We ran r2SCAN+rVV10 on atomic H adsorbed on bare Si0.5Ge0.5(100), with buckled dimers (p(2×2)) (0.82/nm² coverage) (remark: one random arrangement of the alloy) and found that its shortest bond from adsorbate H to surface Si is 1.49 Å. When H* on Si-terminated NiSi2(111) (* = surface-bound atom) is calculated with rev-vdW-DF2, the shortest H–Si bond length between adsorbate and surface is 1.50 Å. When H/C54-TiSi2(111) (Si-terminated, 18.4 preadsorbed Si/nm²) (supercell area of 1.36 nm²) is calculated with rev-vdW-DF2 (remark: the surface itself rearranges; the layer rearranges into a lower form than its reference; an adsorbed state may be short-lived; the layer is metastable), the shortest H–Si bond length between adsorbate and surface is 1.50 Å. We ran r2SCAN+rVV10 on atomic H adsorbed on Si(110), with one H on each top Si atom (0.80/nm² coverage) (remark: at best metastable, as a reacted form is lower in r2SCAN+rVV10; a bond of the surface opens) and found that its shortest bond from adsorbate H to surface Si is 1.50 Å.